LiCuP2O6 (space group C2/c) was studied in r²SCAN, where its electron mass (at 29° from the normal to the ab plane) equals 0.59 m_e, its electron mass (along b) equals 0.79 m_e and its electron mass (at 9° from [10−1]) equals 0.80 m_e. C2H6ClN3OS (space group P2_1/c) was studied in r2SCAN+rVV10, where its electron mass (at 13° from the normal to the ab plane) equals 4.1 m_e, its electron mass (along b) equals 5.0 m_e and its electron mass (at 13° from a) equals 12 m_e. K3ScNb2O8 (space group P-3m1) was studied in r²SCAN, where its electron mass (in the ab plane) equals 0.99 m_e and its electron mass (along c) equals 2.4 m_e. Within r²SCAN, SrMg2ReN4 (space group Pmn21) is found to have an electron mass (along b) of 1.5 m_e and an electron mass (along c) of 2.3 m_e. Within r2SCAN+rVV10, Tl2PrPmSe4 (space group P2/m) is found to have an electron mass (along a) of 0.53 m_e, an electron mass (along b) of 0.61 m_e and an electron mass (normal to the ab plane) of 4.0 m_e. RbBiZnS3 (space group P2_1/m) was studied in r2SCAN+rVV10, where its electron mass (along b) equals 0.47 m_e, its electron mass (at 2° from [101]) equals 0.49 m_e and its electron mass (at 3° from [10−1]) equals 9.3 m_e. Ba5(BO3)3Br (space group C222_1) was studied in r²SCAN, where its electron mass (along c) equals 0.59 m_e, its electron mass (along b) equals 0.62 m_e and its electron mass (along a) equals 0.68 m_e. BaPt2S4 (space group P2_1/m) was studied in r²SCAN, where its electron mass (at 2° from the normal to the bc plane) equals 0.50 m_e, its electron mass (at 2° from c) equals 1.5 m_e and its electron mass (along b) equals 3.0 m_e. C10H6F2N4 (space group P-1) was studied in r2SCAN+rVV10, where its electron mass (at 9° from [11−1]) equals 2.7 m_e, its electron mass (at 27° from a) equals 16 m_e and its electron mass (at 16° from [1−10]) equals 22 m_e. Within r2SCAN+U, BaV10O17 (space group C2/c) is found to have an electron mass (at 9° from a) of 6.6 m_e, an electron mass (along b) of 13 m_e and an electron mass (at 9° from the normal to the ab plane) of 14 m_e. Within r2SCAN+rVV10, C13H13NO (space group P-1) is found to have an electron mass (at 21° from a) of 1.9 m_e, an electron mass (at 14° from [110]) of 2.8 m_e and an electron mass (at 2° from the normal to the ab plane) of 21 m_e. Within r2SCAN+rVV10, Ca7SCl12 (space group R-3) is found to have an electron mass (in the ab plane) of 0.93 m_e and an electron mass (along c) of 1.1 m_e. C18H12ClN5 (space group P-1) was studied in r2SCAN+rVV10, where its electron mass (at 23° from [011]) equals 2.1 m_e, its electron mass (at 3° from [11−1]) equals 5.7 m_e and its electron mass (at 28° from a) equals 9.1 m_e. Within r2SCAN+rVV10, SrCa2SnTe4 (space group P2/m) is found to have an electron mass (along b) of 0.31 m_e, an electron mass (at 2° from [101]) of 0.35 m_e and an electron mass (at 2° from [10−1]) of 0.65 m_e. SrC2O4·H2O (space group P-1) was studied in r²SCAN, where its electron mass (at 17° from [1−11]) equals 2.4 m_e, its electron mass (at 26° from [1−1−1]) equals 4.3 m_e and its electron mass (at 18° from [110]) equals 18 m_e. Cs2SbCl4F2 (space group P-1) was studied in r2SCAN+rVV10, where its electron mass (at 5° from [01−1]) equals 2.1 m_e and its electron mass (at 5° from [011]) equals 29 m_e. RaSnF4 (space group P4/nmm) was studied in r2SCAN+rVV10, where its electron mass (in the ab plane) equals 0.44 m_e and its electron mass (along c) equals 21 m_e. Pb4Pt2Sb2O13 (space group Imm2) was studied in r²SCAN, where its electron mass (along a) equals 0.32 m_e, its electron mass (along b) equals 0.34 m_e and its electron mass (along c) equals 0.35 m_e. WF5 (space group C2/c) was studied in r2SCAN+U+rVV10, where its electron mass (along c) equals 1.7 m_e. KLi2Pu2O7 (space group C2/m) was studied in r²SCAN, where its electron mass (along b) equals 1.5 m_e and its electron mass (along c) equals 30 m_e. Within r²SCAN, GaSnTaO6 (space group P-31c) is found to have an electron mass (in the ab plane) of 0.87 m_e and an electron mass (along c) of 0.72 m_e. Within r²SCAN, LiBC2O4F2 (space group Cmcm) is found to have an electron mass (along c) of 5.1 m_e, an electron mass (along b) of 13 m_e and an electron mass (along a) of 34 m_e. Within r²SCAN, K3PdF6 (space group P2_1/c) is found to have an electron mass (at 2° from the normal to the ab plane) of 9.5 m_e, an electron mass (along b) of 18 m_e and an electron mass (at 2° from a) of 22 m_e. Within r2SCAN+rVV10, CsAmPS4 (space group P2_1/m) is found to have an electron mass (along b) of 0.50 m_e, an electron mass (at 2° from c) of 0.70 m_e and an electron mass (at 2° from the normal to the bc plane) of 0.92 m_e. Fr2Cd2S3 (space group C2/m) was studied in r2SCAN+rVV10, where its electron mass (at 11° from a) equals 0.22 m_e, its electron mass (along b) equals 0.23 m_e and its electron mass (at 11° from the normal to the ab plane) equals 0.31 m_e. Within r2SCAN+U, NiVO3 (space group P-1) is found to have an electron mass (at 22° from b) of 3.3 m_e, an electron mass (at 37° from c) of 5.2 m_e and an electron mass (at 32° from the normal to the bc plane) of 16 m_e. NaGeBr3 (space group R3c) was studied in r2SCAN+rVV10, where its electron mass (in the ab plane) equals 0.72 m_e and its electron mass (along c) equals 0.61 m_e. Within r²SCAN, NaTaO2 (space group P63/mmc) is found to have an electron mass (in the ab plane) of 2.0 m_e and an electron mass (along c) of 0.80 m_e. CdMnS2 (space group P3m1) was studied in r²SCAN, where its electron mass (in the ab plane) equals 0.27 m_e and its electron mass (along c) equals 0.31 m_e. Within r²SCAN, Sm2Fe2O3Se2 (space group I4/mmm) is found to have an electron mass (in the ab plane) of 13 m_e. Zr2ON2 (space group Cm) was studied in r²SCAN, where its electron mass (at 14° from the normal to the bc plane) equals 0.80 m_e, its electron mass (at 14° from c) equals 1.9 m_e and its electron mass (along b) equals 4.2 m_e. TlUF5 (space group P2_1/c) was studied in r2SCAN+U, where its electron mass (along c) equals 34 m_e.